* NpIClF (R3m, No. 160): HSE06 calculated VBM–CBM gap 3.51 eV
* Au₄LaCa₂Ba (R-3m, No. 166): r2SCAN position of the reflectivity dip 450 nm, reflectivity at the dip 20 %